DFT results

Calculations on the gas-phase ion-pair formation e⁻ + GeH(vinyl) → Ge(vinyl)⁺ + H⁻ + e⁻ with B2GP-PLYP-D3(BJ)//ωB97X-D3(BJ) (remark: not checked against measurements) yield an E$_{th}$ (thermochemical, 0 K) of 9.16 eV.

With r2SCAN-D4//ωB97X-D3(BJ), we obtain for the gas-phase dissociative electron attachment e⁻ + B(NMe2) → B⁻ + NMe2 (remark: not checked against measurements) an E$_{th}$ (thermochemical, 0 K) of 4.40 eV.

Calculations on the gas-phase dissociative ionization e⁻ + IrCl(CO) → IrCl⁺ + CO + 2 e⁻ with ωB97M-V//ωB97X-D3(BJ) (remark: not checked against measurements) yield an E$_{th}$ (thermochemical, 0 K) of 11.40 eV.

Calculations on the gas-phase dissociative electron attachment e⁻ + RhMeCl → RhCl + CH3⁻ with ωB97M-V//ωB97X-D3(BJ) (remark: not checked against measurements) yield an E$_{th}$ (thermochemical, 0 K) of 2.00 eV.

Calculations on the electron-induced loss of a singly charged chlorine cation from gas-phase WCl$_5$(NH$_2$) leaving neutral WCl$_4$(NH$_2$) and 2 free electrons with r2SCAN-D4//ωB97X-D3(BJ) (remark: not checked against measurements) yield an E$_{th}$ (thermochemical, 0 K) of 15.23 eV.

Calculations on the gas-phase dissociative electron attachment e⁻ + Hf(NMe2)3(OMe) → Hf(NMe2)3 + OCH3⁻ with B2GP-PLYP-D3(BJ)//ωB97X-D3(BJ) (remark: not checked against measurements) yield an E$_{th}$ (thermochemical, 0 K) of 3.86 eV.

With r2SCAN-D4//ωB97X-D3(BJ), we obtain for H atom elimination from ScHCl$_2$ upon gas-phase electron capture to leave the ScCl$_2$⁻ anion (remark: not checked against measurements) an E$_{th}$ (thermochemical, 0 K) of 1.54 eV.

Calculations on the process TaBr(g) + e⁻ → Ta(g) + Br⁺(g) + 2e⁻ with r2SCAN-D4//ωB97X-D3(BJ) (remark: not checked against measurements; includes a large, rough spin-orbit shift; a ground state's spin is unsure; an atom's spin-orbit lowering may be too small) yield an E$_{th}$ (thermochemical, 0 K) of 15.57 eV.

With ωB97M-V//ωB97X-D3(BJ), we obtain for the gas-phase ion-pair formation e⁻ + SH(NMe2) → S(NMe2)⁺ + H⁻ + e⁻ (remark: not checked against measurements) an E$_{th}$ (thermochemical, 0 K) of 9.86 eV.

With B2GP-PLYP-D3(BJ)//ωB97X-D3(BJ), we obtain for the gas-phase dissociative ionization e⁻ + AlCl2(NiPr2) → AlCl(NiPr2)⁺ + Cl + 2 e⁻ (remark: not checked against measurements) an E$_{th}$ (thermochemical, 0 K) of 11.27 eV.

With CCSD(T)//ωB97X-D3(BJ), we obtain for the gas-phase dissociative ionization e⁻ + SiH3CH2SiH2Me → SiH3CH2SiHCH3⁺ (rearranged) + H + 2 e⁻ (parent molecule: 1,3-disilabutane) (remark: not checked against measurements) an E$_{th}$ (thermochemical, 0 K) of 10.23 eV.

With B2GP-PLYP-D3(BJ)//ωB97X-D3(BJ), we obtain for the gas-phase dissociative electron attachment e⁻ + HSCH2CH2SH → HSCHCH2SH⁻ (as loosely held pieces) + H (parent molecule: 1,2-ethanedithiol) (remark: not checked against measurements) an E$_{th}$ (thermochemical, 0 K) of 1.46 eV.

Calculations on the gas-phase dissociative ionization e⁻ + Mn(MeCp)(CO)3 → Mn(CO)3⁺ + MeCp + 2 e⁻ with r2SCAN-D4//ωB97X-D3(BJ) (remark: the double hybrid and the other functionals disagree) yield an E$_{th}$ (thermochemical, 0 K) of 12.10 eV.

Calculations on the gas-phase dissociative ionization e⁻ + AlMe(NMe3) → AlMe⁺ + NMe3 + 2 e⁻ with CCSD(T)//ωB97X-D3(BJ) (remark: not checked against measurements) yield an E$_{th}$ (thermochemical, 0 K) of 8.44 eV.

With ωB97M-V//ωB97X-D3(BJ), we obtain for dissociative ionization of gaseous IrF$_2$(OH) to IrF$_2$⁺ + OH + 2e⁻ by electron impact (remark: not checked against measurements) an E$_{th}$ (thermochemical, 0 K) of 13.14 eV.

Calculations on F⁻ formation from gaseous RhF(NH$_2$) by electron-induced ion-pair dissociation, leaving Rh(NH$_2$)⁺ with CCSD(T)//ωB97X-D3(BJ) (remark: not checked against measurements; a ground state's spin is unsure) yield an E$_{th}$ (thermochemical, 0 K) of 8.45 eV.

Calculations on the gas-phase dissociative ionization e⁻ + SiCl2(SMe2) → SiCl(SMe2) + Cl⁺ + 2 e⁻ with r2SCAN-D4//ωB97X-D3(BJ) (remark: not checked against measurements) yield an E$_{th}$ (thermochemical, 0 K) of 17.22 eV.

Calculations on the reaction WFCl$_3$(g) + e⁻ → WFCl$_2$(g) + Cl⁻(g) with CCSD(T)//ωB97X-D3(BJ) (remark: not checked against measurements) yield an E$_{th}$ (thermochemical, 0 K) of 0.17 eV.

With CCSD(T)//ωB97X-D3(BJ), we obtain for the gas-phase electron-impact dissociative ionization e + TaCl$_2$ → TaCl⁺ + Cl + 2e (remark: not checked against measurements; a ground state's spin is unsure) an E$_{th}$ (thermochemical, 0 K) of 12.56 eV.

With r2SCAN-D4//ωB97X-D3(BJ), we obtain for the gas-phase ion-pair formation e⁻ + SbO2(OH) → SbO2⁺ + OH⁻ + e⁻ (remark: not checked against measurements; a ground state's spin is unsure) an E$_{th}$ (thermochemical, 0 K) of 11.13 eV.

With r2SCAN-D4//ωB97X-D3(BJ), we obtain for the gas-phase ion-pair formation e⁻ + ZrF2(NMe2) → ZrF(NMe2)⁺ + F⁻ + e⁻ (remark: not checked against measurements) an E$_{th}$ (thermochemical, 0 K) of 9.75 eV.

Calculations on the gas-phase dissociative electron attachment e⁻ + n-C4F9 → 1-C4F8⁻ + F (parent molecule: nonafluorobutyl radical) with r2SCAN-D4//ωB97X-D3(BJ) (remark: not checked against measurements) yield an E$_{th}$ (thermochemical, 0 K) of 2.10 eV.

With r2SCAN-D4//ωB97X-D3(BJ), we obtain for the gas-phase dissociative electron attachment e⁻ + Cu(acac)2 → Cu(acac) + acac⁻ (acac: acetylacetonato) (remark: not checked against measurements) an E$_{th}$ (thermochemical, 0 K) of 0.75 eV.

Calculations on the gas-phase dissociative ionization e⁻ + InH2(AsH3) → InH2 + AsH3⁺ + 2 e⁻ with PBE0-D3(BJ)//ωB97X-D3(BJ) (remark: not checked against measurements) yield an E$_{th}$ (thermochemical, 0 K) of 10.00 eV.

With B2GP-PLYP-D3(BJ)//ωB97X-D3(BJ), we obtain for the gas-phase dissociative electron attachment e⁻ + InMe3(OH2) → InMe3⁻ + H2O (remark: not checked against measurements) an E$_{th}$ (thermochemical, 0 K) of 0.18 eV.

Calculations on the gas-phase dissociative ionization e⁻ + nOctSH → CH2CH2CH2CH2CH2CH2SH + C2H5⁺ + 2 e⁻ (parent molecule: 1-octanethiol) with r2SCAN-D4//ωB97X-D3(BJ) (remark: not checked against measurements) yield an E$_{th}$ (thermochemical, 0 K) of 11.61 eV.

Calculations on the gas-phase ion-pair formation e⁻ + Al(nPr)Cl2 → Al(nPr)Cl⁺ + Cl⁻ + e⁻ with B2GP-PLYP-D3(BJ)//ωB97X-D3(BJ) (remark: not checked against measurements) yield an E$_{th}$ (thermochemical, 0 K) of 8.10 eV.

With r2SCAN-D4//ωB97X-D3(BJ), we obtain for the reaction La(SiH$_3$)Cl$_2$(g) + e⁻ → La(SiH$_3$)Cl(g) + Cl⁻(g) (remark: not checked against measurements) an E$_{th}$ (thermochemical, 0 K) of 1.69 eV.

Calculations on the gas-phase dissociative ionization e⁻ + AsH2(NEt2) → AsH(NEt2)⁺ + H + 2 e⁻ with ωB97M-V//ωB97X-D3(BJ) (remark: not checked against measurements) yield an E$_{th}$ (thermochemical, 0 K) of 9.38 eV.

Calculations on the gas-phase dissociative electron attachment e⁻ + GeCl2(OMe2) → GeCl2⁻ + Me2O with r2SCAN-D4//ωB97X-D3(BJ) (remark: not checked against measurements) yield an E$_{th}$ (thermochemical, 0 K) of -0.84 eV.

Calculations on the gas-phase ion-pair process e⁻ + Sb(SH)$_3$ → Sb(SH)$_2$⁺ + SH⁻ + e⁻ with ωB97M-V//ωB97X-D3(BJ) (remark: not checked against measurements) yield an E$_{th}$ (thermochemical, 0 K) of 7.58 eV.

With CCSD(T)//ωB97X-D3(BJ), we obtain for SiH$_3$O⁻ formation from SiF$_3$(OSiH$_3$) by gas-phase DEA with loss of neutral SiF$_3$ (remark: not checked against measurements) an E$_{th}$ (thermochemical, 0 K) of 3.03 eV.